Computed values

Crystal; Space group; Case; Method; Remark; Result
Ti2S3 (dititanium trisulfide); No. 148; -; r2SCAN+SOC; -; density of states N(E) averaged over approximately E_F ± 0.4 eV 0.601 states/eV per atom
2H-BaNiO3; P63/mmc; Ir substituting for Ni, 1 in 6; DFT (PBEsol); -; "net spin magnetization integrated over the cell 0.998 μB; largest on-site spin moment 0.615 μB"
TiSn3SSe7; P3m1; P substituting for Se (site 4 of 7), 1 in 28; hybrid DFT (HSE06); -; "calculated max. energy gap near E_F 0.641 eV; calculated gap between the highest occupied and lowest unoccupied levels 0.000 eV; largest on-site spin moment 0.216 μB"
Sc2Co3Al; -; film, in (10-10) orientation,, ca. 9 Å thick, in the ordered crystal's own setting, outermost Co sites occupied by Fe; HSE12s; -; calculated bandgap 0.00 eV
YZr3C2S2(11-20) slab; No. 156; film thickness 3.4 Å; DFT (PBEsol); -; surface formation energy 1.78 J m-2
Nb11W5; No. 221; neutral C interstitial (C_i), 32-atom simulation cell, W-rich chemical potentials; DFT (PBEsol); -; E_f -0.32 eV
NbPd2; No. 139; -; r2SCAN+rVV10; -; "density of states N(E) averaged over approximately E_F ± 0.2 eV 0.615 states/eV per atom; mean Fermi velocity ⟨v_F⟩ 3.676 10⁵ m/s"
Zn2NI; Pnma; (001) surface, 11.8 Å film; HISS; doubtful: it includes the strain energy of another functional's geometry; surface formation energy 0.78 J m-2
AlGaNb2O8; No. 8; -; mBJ; doubtful; hole effective mass (harmonic mean over directions) 3.323 m0
La4CoCl5(100) slab; No. 12; film thickness 16.0 Å; DFT (PBEsol); -; density of states N(E) averaged over approximately E_F ± 0.2 eV 0.447 states/eV per atom
Rh2ZnSn4; No. 166; substitutional Ag on the Zn site (AgZn), site fraction 1/4; AM05; doubtful: it includes the strain energy of another functional's geometry; substitution energy 0.24 eV
HfNb2TiO8; No. 6; neutral Nb vacancy (VNb) (site 2 of 2), calculated in a cell of 24 atoms; DFT (PBEsol); -; density of states N(E) averaged over approximately E_F ± 0.4 eV 0.601 states/eV per atom
Sr2CaZn9; No. 12; neutral Zn vacancy (VZn) (site 1 of 3), vs. pure elements, 36 atoms/cell; PET-OMat-S (machine-learned potential); -; E_f 0.71 eV
CuGaAl; No. 129; -; DFT (r2SCAN); -; density of states N(E) averaged over approximately E_F ± 0.4 eV 0.265 states/eV per atom
β-tungsten diphosphide; -; substitutional Na on the W site (NaW), site fraction 1/12; DFT (r2SCAN); -; density of states N(E) averaged over approximately E_F ± 0.4 eV 0.215 states/eV per atom
GaB5P6; No. 8; neutral antisite Ga on the B sublattice (GaB) (site 2 of 5), calculated in a cell of 24 atoms; DFT (r2SCAN); -; "average outward relaxation of the first-neighbor shell around the defect 0.208 angstrom; maximum atomic displacement in the host lattice 0.305 angstrom"
WMo2STe4Se; No. 8; -; r2SCAN+rVV10; -; volume per atom 24.1 Å^3/atom
La2CuSi2; No. 12; -; DFT (PBEsol); -; incompressibility 75 GPa
BaPd5Au7; No. 5; neutral Au vacancy (VAu) (next to 7 Au, 1 Ba and 6 Pd), vs. pure elements, 26 atoms/cell; PET-OMat-S (machine-learned potential); -; E_f 0.90 eV
Ga5Al3P2As6; No. 6; neutral Al vacancy (VAl) (site 1 of 3), calculated in a cell of 32 atoms; optPBE-vdW; doubtful: the moment doesn't fit the electron count, so bands are partly filled on this k-mesh; "net spin magnetization integrated over the cell 0.667 μB; largest on-site spin moment 0.177 μB"
Sr9LaPd4In2; No. 12; far configuration; DFT (r2SCAN); -; d_min(La–La) 5.567 angstrom
Sr4NiS6; R-3c; -; hybrid DFT (HSE06); -; calculated bandgap 1.11 eV
TeS2 (tellurium disulfide); No. 5; atomically thin sheet, layer number N = 1; HSE06+D3; -; "avg. NN distance r_NN 2.175 angstrom; out-of-plane distance between the outermost atoms 1.532 angstrom; lattice constant a 4.337 angstrom; unit-cell parameter b 4.801 angstrom"
Y2CoNi3Ge4; No. 115; -; optPBE-vdW; -; "density of states N(E) averaged over approximately E_F ± 0.4 eV 0.561 states/eV per atom; spin polarization near the Fermi level -1.47 %; largest on-site spin moment 0.731 μB"
LaAuGe; -; film, in (11-20) orientation,, ca. 9 Å thick, in the ordered crystal's own setting, outermost Au sites occupied by Cu; HISS; -; calculated bandgap 0.00 eV
NaAg3ZrSeS3; No. 160; -; DFT (PBEsol); -; "v_L (polycrystal) 3.509 km s⁻¹; aggregate shear-wave velocity V_S 1.734 km s⁻¹; θ_D^el 198.7 K"
FeCo4Pt; No. 191; -; DFT (PBEsol); -; E_f 0.00 eV per atom
YZrZn2; P4/mmm; (110) surface, 4.8 Å film; HISS; -; work function 3.80 eV
YGa3; R-3m; (10-11) surface, 10.4 Å film; DFT (r2SCAN); -; density of states N(E) averaged over approximately E_F ± 0.2 eV 0.387 states/eV per atom
Ga2S5; No. 87; -; hybrid DFT (HSE06); -; volume per atom 21.4 Å^3/atom
CuNi2TeO6; R3; Al substituting for Cu, 1 in 4; hybrid DFT (HSE06); -; "net spin magnetization integrated over the cell 2.002 μB; largest on-site spin moment 1.708 μB"
Si2GeSn; Ama2; (100) surface, 8.0 Å film, hydrogen-capped; TPSS; -; calculated minimum direct band gap 1.054 eV